reaction NiHCl* + H* → NiCl* + H₂* on Al-terminated Ni₂Al₃(101̄1) by harmonic transition-state theory on RPBE//rev-vdW-DF2 (remark: the saddle is only one stage's, and another may be higher; DFT didn't follow the whole path) → log10(kf/s⁻¹) at 200 °C, per site at unit coverages 4.9, log10(kf/s⁻¹) at 300 °C, per site at unit coverages 6.4, log10(kf/s⁻¹) at 400 °C, per site at unit coverages 7.5, log10 of the backward rate constant in site⁻¹ s⁻¹ at 300 °C and unit coverages 8.5
reaction RhCp(CO)2* → Rh(cyclo[CCHCHCHCH])(CO)2* + H* on Rh(111) precovered with 7.6 CO per nm², simulation cell of 1.57 nm² in the surface plane by harmonic transition-state theory on RPBE//rev-vdW-DF2 (remark: may be too fast, as any rise to the separated fragments isn't counted) → log10(kf/s⁻¹) at 200 °C -2.7, log10(kf/s⁻¹) at 300 °C 0.0, log10(kf/s⁻¹) at 400 °C 1.9, log₁₀ of the reaction probability per gas-surface collision at 300 °C, without blocking by the layer -19.1
reaction Ti(C6H6)2* → Ti(cyclo[CCHCHCHCHCH])(C6H6)* + H* on Si/Ti-terminated C54-TiSi2(131) (axes a < b < c) by harmonic transition-state theory on RPBE//rev-vdW-DF2 (remark: the barrier may be too low, as DFT didn't follow the whole path) → log10(kf/s⁻¹) at 200 °C 1.1, log10(kf/s⁻¹) at 300 °C 2.9, log10(kf/s⁻¹) at 400 °C 4.1, log10 of the backward rate constant in site⁻¹ s⁻¹ at 300 °C and unit coverages -5.6, log10 of the reaction probability per incident gas molecule at 300 °C -12.6
AlI₃* + CuI* → AlI₄* + Cu* over Al/Cu-terminated η2-CuAl(001), axes labelled so that b < c < a by harmonic transition-state theory on RPBE//rev-vdW-DF2 (remark: only an estimate, as no saddle converged; further bonds break past the saddle) → log10(kf/s⁻¹) at 200 °C, per site at unit coverages -0.1, log10(kf/s⁻¹) at 300 °C, per site at unit coverages 2.1, log10(kf/s⁻¹) at 400 °C, per site at unit coverages 3.7, log10 of the backward rate constant in site⁻¹ s⁻¹ at 300 °C and unit coverages 7.8
reaction NiCp(NO)* + H* → Ni(NO)* + CpH* on Ni-terminated δ-Ni2Si(100) (axes b < a < c) precovered with 7.6 H per nm², simulation cell of 1.05 nm² in the surface plane by harmonic transition-state theory on r2SCAN+rVV10//rev-vdW-DF2 (remark: the same calculation in rev-vdW-DF2 missed its lab check on clean surfaces' barriers; the layer rearranges into a higher form than its reference, and a lower one may exist; the surface itself rearranges; the barrier may be too low, as DFT didn't follow the whole path; DFT didn't follow the whole path; may be too fast, as any rise to the separated fragments isn't counted) → log10(kf/s⁻¹) at 200 °C, per site at unit coverages 4.5, log10(kf/s⁻¹) at 300 °C, per site at unit coverages 5.9, log10(kf/s⁻¹) at 400 °C, per site at unit coverages 6.9
reaction AlO* → Al* + O* on the Al/Ru-terminated RuAl(110) surface by harmonic transition-state theory on RPBE//rev-vdW-DF2 → log10(kf/s⁻¹) at 200 °C 10.5, log10(kf/s⁻¹) at 300 °C 10.9, log10(kf/s⁻¹) at 400 °C 11.2, log10 of the backward rate constant in site⁻¹ s⁻¹ at 300 °C and unit coverages 10.6
reaction chd* → cyclo[CH2CHCHCHCHCH]* + H* on Ru(0001) precovered with 11.8 H per nm², 1.02 nm² cell, chd: 1,3-cyclohexadiene by harmonic transition-state theory on rev-vdW-DF2 (remark: this method missed its lab check on clean surfaces' barriers; may be too fast, as any rise to the separated fragments isn't counted) → log10(kf/s⁻¹) at 200 °C 11.2, log10(kf/s⁻¹) at 300 °C 11.6, log10(kf/s⁻¹) at 400 °C 11.8
the reaction Al(CH3CH(CH2)CH3)F2* → Al(CH3CH(CH2)CH3)F* + F* on Al-terminated NiAl(100) by harmonic transition-state theory on rev-vdW-DF2 (remark: this method missed its lab check on barriers) → log10(kf/s⁻¹) at 200 °C 8.8, log10(kf/s⁻¹) at 300 °C 9.6, log10(kf/s⁻¹) at 400 °C 10.1, log10 of the backward rate constant in site⁻¹ s⁻¹ at 300 °C and unit coverages 9.5, log10 of the reaction probability per incident gas molecule at 300 °C 0.0
the reaction AlH3(N(CH3)3)* → AlH2(N(CH3)3)* + H* on Al-terminated Al3Ti(110) precovered with 17.9 Ti per nm², 1.4 nm² cell by harmonic transition-state theory on RPBE//rev-vdW-DF2 (remark: the program warned about an electronic state; an adsorbed state may be short-lived; it may split as it lands; the surface itself rearranges; may be too fast, as any rise to the separated fragments isn't counted) → log10(kf/s⁻¹) at 200 °C 13.0, log10(kf/s⁻¹) at 300 °C 13.1, log10(kf/s⁻¹) at 400 °C 13.1
the reaction MoO2Cl2* → MoO2Cl* + Cl* on Si-terminated Mo3Si(110) precovered with 7.4 Cl per nm², 1.35 nm² cell by harmonic transition-state theory on rev-vdW-DF2 (remark: this method missed its lab check on clean surfaces' barriers; the layer rearranges into a higher form than its reference, and a lower one may exist; the barrier may be too high, as the path starts above the reactants' lowest state; the saddle is mainly another motion than the bond's breaking; may be too fast, as any rise to the separated fragments isn't counted) → log10(kf/s⁻¹) at 200 °C -3.6, log10(kf/s⁻¹) at 300 °C -0.7, log10(kf/s⁻¹) at 400 °C 1.3
step Zn(acac)_ad → Zn_ad + acac_ad on the Pt(111) slab, acac: acetylacetonate by harmonic transition-state theory on optB88-vdW//rev-vdW-DF2 (remark: the same calculation in rev-vdW-DF2 missed its lab check on barriers) → log10(kf/s⁻¹) at 200 °C 2.0, log10(kf/s⁻¹) at 300 °C 4.0, log10(kf/s⁻¹) at 400 °C 5.3, log10 of the backward rate constant in site⁻¹ s⁻¹ at 300 °C and unit coverages 12.4
decomposition of SiH₃N(CH₃)₂* to SiH₂N(CH₃)₂* + H* over Co/Si-terminated CoSi(100) in the presence of coadsorbed CO (3.4 nm⁻²), simulation cell of 1.17 nm² in the surface plane by harmonic transition-state theory on RPBE//rev-vdW-DF2 (remark: an adsorbed state may be short-lived; it may split as it lands; may be too fast, as any rise to the separated fragments isn't counted) → log10(kf/s⁻¹) at 200 °C 12.4, log10(kf/s⁻¹) at 300 °C 12.6, log10(kf/s⁻¹) at 400 °C 12.7